Computed values

pristine Ru(0001), reaction Ru(EtCp)2 → C14H17Ru* + H* (by C-H scission; Ru(EtCp)2 = bis(ethylcyclopentadienyl)ruthenium) at a full inhibitor layer of diethyl disulfide (bound by Et2S2 → 2 C2H5S*; 2.5 per nm²), 1.57 nm² supercell by r2SCAN+rVV10 (remark: an unconfirmed saddle; the inhibitors move aside, over an unknown barrier) → Bader charge of the reacting Ru atom at the transition state 0.12 e, Bader charge of the reacting C atom at the transition state -0.16 e, Bader charge of the reacting H atom at the transition state -0.05 e